At the DD-PBE0 on r²SCAN geometries level, an extra Cu atom in amorphous SiOₓ with x = 1.75 (charge +1, mean over cells) (remark: not checked against measurements; the glass is a bond-switching model) shows a barrier for 10 Å migration out of its deepest site of 0.75 eV.
At the r²SCAN+rVV10 level, a free-standing (-111) film of 3 cation layers cut from monoclinic (P21/c) Hf0.5Zr0.5O2 (Hf and Zr in alternate planes, in-plane lattice relaxed, with areas as cut, bare) (remark: not checked against measurements) shows an average bond length d_avg in cation layer 1 from the surface (mean of both sides of the slab) of 2.104 angstrom and an average bond length d_avg in cation layer 2 from the surface (mean of both sides of the slab) of 2.125 angstrom.
According to RPBE at r²SCAN's lattice, the complex formed by a zinc substitutional and oxygen in an interstitial position in c-silicon (charge 0, C2v symmetry, local vibrational mode: the only one) has a harmonic vibrational frequency (64-site supercell, single k-point) of 727 cm^-1.
According to HSE06 + transition-state theory with a kT/h prefactor, an O vacancy near the interface of SiO₂ on a Si₀.₇₅Ge₀.₂₅(001) layer strained to the Si lattice (0.1 Å into the amorphous SiO2 from interface 1, total charge 0, reaction: Si-Si + HF → Si-F + H-Si) (remark: one path at one site in one model; not checked against measurements) has a log10 of the forward rate constant (s⁻¹) from the ZPE-corrected barrier at 125 °C of -7.1, a log10 of the forward rate constant (s⁻¹) from the ZPE-corrected barrier at 400 °C of 1.3, a log10 of the backward rate constant in s⁻¹, including ZPE correction, at 125 °C of -23.7 and a log10 of the backward rate constant in s⁻¹, including ZPE correction, at 400 °C of -8.5.
According to r²SCAN, C at a Σ = 11 (113)[1-10] symmetric tilt GB in body-centred cubic Mo (energetically preferred interstitial position, 0.99 nm² of boundary area per solute atom) (remark: this method missed its lab check) has a solute segregation energy, referenced to an interstitial site in bulk Mo (negative values favour segregation) of -3.07 eV.
According to HSE06 at r²SCAN's lattice, the complex formed by a carbon-for-aluminum substitution and an oxygen interstitial in sapphire (alumina) (charge +1, C1 symmetry, local vibrational mode: the 3rd highest of 4) (remark: its lab check passed, but had no case like this) has a harmonic wavenumber ν̃ of 1121 cm^-1.
At the HSE06 level, a ruthenium-for-tungsten substitution in tungsten trioxide in P2₁/c, no. 14 (remark: less sure for a partly filled d or f shell; a charge may not be stable; the host's gap is unsure) shows a (2+/+) thermodynamic transition level above the valence band edge of 0.72 eV, a (2+/+) thermodynamic transition level below the conduction band edge of 2.40 eV, a (+/0) thermodynamic transition level above the valence band edge of 0.95 eV and a (+/0) thermodynamic transition level below the conduction band edge of 2.17 eV.
According to RPBE//rev-vdW-DF2, WO₂(C₂H₄)Cl* on W(110) (remark: the same calculation in rev-vdW-DF2 missed its lab check; some starts fell apart, so it may be short-lived) has a formation energy (reference states: W(s), CH₄(g), HCl(g), H₂O(g), H₂(g)) of -0.69 eV.
According to a collision-limit estimate on r²SCAN-D4//PBE0-D3(BJ), the gas-phase reaction Si(NHMe)4 → Si(NHMe)3 + NHMe (remark: not checked against measurements) has an upper bound on log10(k∞/s⁻¹) at 200 °C of -24.1, an upper bound on log10(k∞/s⁻¹) at 300 °C of -16.3 and an upper bound on log10(k∞/s⁻¹) at 400 °C of -10.9.
According to GGA-PBEsol, the bcc W(110)/N-terminated rocksalt TiN(111)/bcc W(110) heterostructure with a TiN thickness of 3 atomic planes (listed bottom to top, 10:9:10 surface-cell match, strain ≤ 1.3%, close-packed rows parallel) (remark: the same calculation in r2SCAN missed its lab check; an idealized interface) has an interface work of adhesion, TiN/top W of 4.90 J m⁻².
According to PBEsol on r²SCAN geometries, the extrinsic stacking fault on (111) in zinc telluride in F-43m, no. 216 has a potential energy offset for electrons across the fault, cation-face side minus anion-face side of -0.021 eV.
According to r²SCAN, Cd_i in CDO (SiCOH), CH3/Si = 2/3 (q = +2, ensemble mean over amorphous models, lowest-energy site in each) (remark: this method missed its lab check; the glass is a bond-switching model) has a shortest interatomic distance from Cd of 2.25 angstrom.
At the r²SCAN+rVV10 level, amorphous InGaZnO4 with 6.9 OH per nm² (remark: one small patch, and a learned potential made the glass; the surface is metastable, as it has a lower form; a thin slab's edges, which may be those of its other face) shows an energy of the top of the valence band relative to the vacuum level of -5.87 eV and a conduction band edge energy on the absolute vacuum scale of -3.97 eV.
At the r²SCAN level, Ga substituting for Al at the Σ5 (210)[001] symmetric tilt grain boundary in fcc Al (one Ga atom per 0.18 nm² of boundary, pulled along its normal at 0 K with the lateral lattice held, 32-site bicrystal 4.0 Å across at its narrowest with boundaries 15 Å apart) (remark: not checked against measurements; usually a few % past an instability) shows a highest normal stress reached in ideal tensile deformation of 8.3 GPa.
According to ωB97M-V//r²SCAN+rVV10, adsorbed BF₃ on alpha-cristobalite SiO₂(101), 4.9 single SiOH/nm² (intact molecule, surface coverage 0.61 nm^-2) (remark: the same calculation in r2SCAN+rVV10 missed its lab check) has an adsorption energy E_ads (negative = exothermic) of -0.65 eV.
According to r²SCAN on r²SCAN+rVV10 geometries, c-CeO₂(110) (fluorite, Fm-3m, free-standing slab, 8 cation layers) (NH-for-O exchange at a coverage of 2 per 42 Å² on each surface) (remark: not checked against measurements) has a γ_surf (mean of both faces, relative to the crystal and free NH3 and H2O at 0 K) of 2.23 J m⁻², an energy relative to the bulk cubic (fluorite, Fm-3m) phase and free NH3 and H2O at 0 K of 725.4 meV per cation and a reaction energy relative to the bare film per O replaced by NH, with NH₃ consumed and H₂O released (negative if favorable) of 1.319 eV.
According to HISS, a near-interface oxygen vacancy at Al₂O₃/4H-SiC(0001) (5.3 Å inside the a-Al₂O₃ layer, measured from interface 2 with the C-face (000-1) of 4H-SiC, site bonded to 3 Al atoms) (remark: one site in one model; a metastable level in HSE06; a lower structure may be missing; the same calculation in HSE06 missed its lab check) has a (+2/+1) charge transition level above the VBM of 4H-SiC of 3.01 eV.
According to B3LYP-D4/C-PCM, the seventh transition state in the aqueous cleavage of the Si-N bond of Si(NH2)F2-NHSiH3 (a cluster model of silicon nitride) by F⁻ (3 further explicit waters, etchant at 1 mol/L, associative path; at this point: Si-N breaks) has a Si-N bond distance (bond to the leaving group) of 2.542 angstrom and an imag. freq. (abs. value) of 106 cm^-1.
According to r²SCAN-D4//ωB97X-D3(BJ), the reaction SiBr₃I(g) + e⁻ → SiBr₂I(g) + Br⁻(g) (remark: not checked against measurements) has a thermochemical threshold Eth(0 K) of 0.26 eV.
According to HSE06 on r²SCAN geometries, the metal atom (of those within 4 Å) whose 1s level changes most at interstitial H (charge +1) in amorphous indium gallium oxide with an atomic In:Ga ratio of 2:1 (remark: such values missed their lab check, which had only other elements; a learned potential made the glass; some sites include a lasting rearrangement of the glass) has an absolute value of C_Q(¹¹⁵In), averaged over 6 In-occupied sites of 254 MHz, a lower end of the range of ¹¹⁵In C_Q magnitudes at 6 indium sites of 150 MHz, an upper end of the range of ¹¹⁵In C_Q magnitudes at 6 indium sites of 380 MHz and a 1σ width of the distribution of indium-115 quadrupolar coupling (C_Q) magnitudes over 6 In sites of 94 MHz.
At the DD-PBE0 level, nitrogen incorporated in place of oxygen in an amorphous In-Zn-O network (In-to-Zn ratio of 2 to 1) (O site originally coordinated by four In atoms at 2.07, 2.15, 2.23 and 2.52 Å) (remark: a learned potential made the glass; not checked against measurements, and a related check on crystals missed; a single hole may be bound too weakly; one site in one model) shows a (+/0) thermodynamic transition level below the conduction band edge of 0.20 eV, a (0/-) thermodynamic transition level below the conduction band edge of 0.72 eV, a (+/0) thermodynamic transition level above the valence band edge of 2.43 eV and a (0/-) thermodynamic transition level above the valence band edge of 1.91 eV.
According to B2GP-PLYP-D3(BJ)//ωB97X-D3(BJ), the gas-phase electron-impact dissociative ionization e + AsH₃ → AsH₂⁺ + H + 2e (remark: this method's mean absolute error is over its lab check's limit) has a thermochemical threshold Eth(0 K) of 12.38 eV.
According to LAK on r²SCAN geometries, an O atom (bonded to 4 Zn; 3.05 Å from the defect) at an O vacancy (charge 0; the missing O was bonded to 4 Zn; nearest metals Zn at 1.6 Å, Zn at 1.7 Å, Zn at 1.7 Å, Zn at 1.9 Å and Zn at 3.7 Å) in amorphous gallium zinc oxide with an atomic Ga:Zn ratio of 1:5 (remark: such values missed their lab check; a learned potential made the glass) has an electric quadrupole coupling constant C_Q of the O-17 nucleus of -1.82 MHz.
According to PBE0-D3(BJ)//ωB97X-D3(BJ), the gas-phase dissociative ionization e⁻ + Mg(OH)(OMe) → Mg(OMe)⁺ + OH + 2 e⁻ (remark: not checked against measurements) has a thermochemical threshold Eth(0 K) of 11.88 eV.
According to r²SCAN-D4//ωB97X-D3(BJ), the gas-phase ion-pair formation e⁻ + Si(CH2Ph)(OMe)3 → Si(CH2Ph)(OMe)2⁺ + OCH3⁻ + e⁻ (remark: not checked against measurements) has a thermochemical threshold Eth(0 K) of 9.43 eV.
According to ωB97M-V//ωB97X-D3(BJ), the gas-phase dissociative ionization e⁻ + nBu → CH3CH2CH2CH⁺ (rearranged) + H + 2 e⁻ (parent molecule: butyl radical) (remark: not checked against measurements) has a thermochemical threshold Eth(0 K) of 10.69 eV.
At the ωB97M-V//ωB97X-D3(BJ) level, gaseous TiF2(NMe2)2 (name: bis(dimethylamido)difluorotitanium) shows a Ti 3d character of the excess-electron orbital in the relaxed anion of 85 %, a F 2p character of the excess-electron orbital in the relaxed anion of 5 %, a proportion of the additional electron's orbital in the relaxed negative ion not described by the free atoms' occupied shells of 6 % and an RMS radius of the excess-electron orbital in the relaxed anion of 1.1 angstrom.
At the HSE06 ΔSCF on r²SCAN geometries level, an O atom (neighbours Zn at 1.95 Å (which has 5 O), Zn at 2.04 Å (5 O), In at 2.15 Å (5 O), In at 2.27 Å (5 O); 2.74 Å from the defect) at interstitial H (charge -1; as H on metal; nearest metals In at 1.8 Å, Zn at 2.2 Å, Zn at 2.5 Å, Zn at 3.2 Å and In at 3.3 Å) in amorphous In-Ga-Zn-O (In:Ga:Zn = 5:1:6) (remark: not checked against measurements; a learned potential made the glass; usually not the lowest form at this charge; without the cell's charged background, about 0.2 eV higher per unit of positive charge) shows an O 1s binding energy relative to the average for oxygen in the defect-free film of -0.77 eV.
At the r²SCAN+rVV10 level, non-polar orthorhombic (Pbcn) HfO2 with N on 6.25% of the anion sites and compensating vacancies on 3.12% of the O sites (no external stress, supercell composition Hf₃₂O₅₈N₄) shows a Hf effective coordination number of 5.7, a mean Hf bond length of 2.081 angstrom, an O effective coordination number of 2.9, a mean O bond length of 2.085 angstrom, a N effective coordination number of 3.1 and a mean N bond length of 2.045 angstrom.
At the harmonic transition-state theory on RPBE//rev-vdW-DF2 level, the loss of one H atom from adsorbed CH₂C(C)C(CH₂)CH₂ to the Ru(10-15) surface, leaving CH₂C(C)C(CH)CH₂* and H* shows a log₁₀ of the forward rate constant kf (s⁻¹) at 200 °C of 2.0, a log₁₀ of the forward rate constant kf (s⁻¹) at 300 °C of 3.9, a log₁₀ of the forward rate constant kf (s⁻¹) at 400 °C of 5.3 and a 300 °C reverse rate constant per site at unit coverages, log10(k/s⁻¹) of 2.4.
At the CCSD(T)//ωB97X-D3(BJ) level, the reaction SnOCl₂(g) + e⁻ → SnOCl(g) + Cl⁻(g) (remark: not checked against measurements) shows a thermochemical threshold Eth(0 K) of -0.58 eV.
According to r²SCAN+rVV10, the reaction HfCl4 → HfCl3* + Cl* at a full inhibitor layer of acetic acid (bound by AcOH + OH* → C2H3O2* + H2O; 5.7 per nm²) on wurtzite-type CoO(0001) surface with a bridging OH coverage of 5.7 nm⁻² (model of the native oxide of Co) (1.40 nm² of surface per supercell) (remark: not checked against measurements; an unconfirmed saddle) has an apparent activation energy relative to the separated reactants of 0.34 eV, an ETS − EIS, with the adsorbed state as initial state (IS) of 0.87 eV and an increase in TS energy caused by the inhibitor, relative to the uninhibited surface, each at its best site of 3.10 eV.